formula & system & theory & average nearest-neighbor distance ⟨d$_{NN}$⟩ [angstrom] & vertical distance between the top and bottom atoms [angstrom] & distance from a substituted site to the nearest host atom in the film [angstrom] \\
\hline
Sr2AuC & (001) film, about 10 Å thick, with Al for the outermost Au & PBEsol & 2.460 & 9.434 & 1.906 \\